Computed values

[PBEsol] trigonal LaNiO6I (P312), (11-20) surface, 5.2 Å thick film: IP = 5.90 eV
[PBEsol] monoclinic Sr2Sc2O5 (C2/m), (010) surface, 4.1 Å thick film: IP = 4.28 eV
[r2SCAN] orthorhombic Sr3SiO (Pnma), (100) surface, 3.5 Å thick film: IP = 2.51 eV
[HSE06+D3] monoclinic Hf2SnS4Se2 (Cm), nanosheet, layer count 2 (remark: doubtful): IP = 6.61 eV
[HSE06] CaPb2O2Cl2, point defect Sb_Pb in a sheet, 1 out of 10 (remark: doubtful): IP = 4.63 eV
[LDA] α-Ga2O3 (R-3c), (0001) surface, 4.5 Å film: IP = 6.49 eV
[HISS+SOC] tetragonal CaBiO2I (I4mm), (100) surface, 9.9 Å thick film: IP = 4.77 eV
[HSEsol] rhombohedral Cd2Zn3S3Se2 (R3m), (11-20) surface, 8.0 Å thick film: IP = 6.50 eV
[LDA] IrSiTe (P21/c), (010) surface, 9.4 Å film: IP = 5.06 eV
[r²SCAN+D3(BJ)] ordered Mg0.5Hg0.5I, (11-20)-oriented slab, roughly 8 angstroms thick, using the ordered phase's crystallographic axes: IP = 5.43 eV
[r2SCAN] trigonal LaLuO3 (P3m1), (11-20) surface, 5.6 Å thick film: IP = 4.12 eV
[LDA] Sn2S3Se (C2/m), sheet, 1 layer: IP = 6.35 eV
[HSE06] MgIn2Po4 (I-42m), (101) surface, 5.7 Å film: IP = 5.59 eV
[HSE06] orthorhombic GaAl4PSb4 (Imm2), (100) surface, 6.4 Å thick film: IP = 5.45 eV
[mTASK] tetragonal MgCuP (P4/nmm), (001) surface, 6.1 Å thick film: IP = 2.34 eV
[r²SCAN+D3(BJ)] orthorhombic ordered Mg0.75Zn0.25O (Imm2), (100) surface, 3.5 Å thick film: IP = 5.33 eV
[HSE06] tetragonal CsNa2CuS2 (I4/mmm), (100) surface, 4.9 Å thick film: IP = 3.98 eV
[MS0] orthorhombic In2CrTeO8 (Cmmm), (010) surface, 10.3 Å thick film: IP = 6.95 eV
[HSE06] monoclinic ordered Mg0.5Cd0.5Se (Cm), (010) surface, 8.5 Å thick film: IP = 6.61 eV
[HSE06] monoclinic Fr2Na3Br5 (C2/m), (010) surface, 9.3 Å thick film: IP = 6.63 eV
[PBEsol] monoclinic CaFeGe2O6 (C2/c), (001) surface, 5.2 Å thick film: IP = 4.84 eV
[PBEsol] rhombohedral Na4BaAs2 (R-3m), (10-11) surface, 12.8 Å thick film: IP = 1.53 eV
[LDA] ordered MoSe1.6Te0.4, neutral point defect V_Te (site 2 of 2) in a sheet, supercell size: 30 atoms (remark: doubtful): IP = 5.23 eV
[TASK] CaAlSiH (P3m1), (11-20) surface, 6.2 Å film: IP = 4.26 eV
[r2SCAN] monoclinic Ag3Cd2BiO6 (C2/m), (010) surface, 15.2 Å thick film: IP = 5.15 eV
[r2SCAN] Rb2CdSnCl6 (R-3), (10-10) surface, 4.4 Å film: IP = 6.55 eV
[BLYP] monoclinic Cs2SrSn2S4 (C2/m), (110) surface, 7.9 Å thick film: IP = 3.62 eV
[HISS] tetragonal ordered CdS0.2Se0.8 (I-4m2), (100) surface, 6.4 Å thick film: IP = 6.47 eV
[PBEsol] tetragonal Li2SrSnSe4 (I-42m), (100) surface, 7.0 Å thick film: IP = 6.36 eV
[PBEsol] trigonal Li2TeF6 (P-31m), (10-11) surface, 9.6 Å thick film: IP = 7.17 eV
[r²SCAN+D3(BJ)] monoclinic In2Sb4Te9 (Cm), nanosheet, layer count 2 (remark: doubtful): IP = 5.23 eV
[HISS] CoVO4 (C2/m), (001) surface, 11.8 Å film: IP = 8.38 eV